## InGaZnO4 (amorphous, low density, 5.53 g/cm³), Zn atom (bonded to 4 O; 3.47 Å from the defect) at an O vacancy holding two H (charge +2; as one H on metal and a hydroxyl; the missing O was bonded to 2 In, 1 Ga and 1 Zn; nearest metals Ga at 1.7 Å, Zn at 2.0 Å, In at 2.6 Å, In at 2.9 Å and Ga at 3.1 Å)
HSE06 on r2SCAN geometries results
remark: such values missed their lab check; a learned potential made the glass; the sign means little, as η is near 1
⁶⁷Zn quadrupolar coupling constant C_Q: 22.4 MHz